Calculated properties

Compound	Symmetry	Theory	Hole effective mass m_h* harmonically averaged over directions [m₀]	Excess enthalpy over a mechanical mixture of F4̄3m ZnSe and F4̄3m MgSe [meV atom⁻¹]
Mg₃ZnSe₄	P4̄3m, no. 215	rev-vdW-DF2	0.388	13.82